First-principles data

r2SCAN shifted to the HSE06 gap gives CuF5In (space group C2/c, monoclinic) a refractive index n (λ → ∞) of 1.48, an electronic part of the relative permittivity (εel) of 2.20, a 589 nm refractive index of 1.49, a long-wavelength Δn of 0.041, a birefringence (λ = 589 nm) of 0.045 and an Abbe number Vd of 68.

r2SCAN+rVV10 gives simple cubic elemental bismuth (space group Pm-3m, cubic) a CIE L* of 99, an a* coordinate in CIELAB color space of 0.00, a CIELAB b* (+ yellow, − blue) of 0.00 and a C*ab of 0.00.